First-principles data

PBEsol on HSE06 geometries gives the model's only As atom bonded to two Al and two Ga in the GaAs in a stack of Al₂O₃-covered, arsenic-terminated GaAs(001) (remark: atoms' shifts narrowly missed their lab check; one small model of the interface) an initial-state As 3d binding-energy shift (relative to the mean line inside the GaAs) of 0.01 eV.